According to DFT-HSE06, Co3Rh2PtNi2 (Cm) (remark: doubtful: it includes the strain energy of another functional's geometry) has an energy of mixing from Co5PtNi2 and Rh5PtNi2 in the Cm structure of -55.09 meV/atom.